yttrium orthoarsenate [P21/c] | rSCAN | electron effective mass m* 0.49 m_e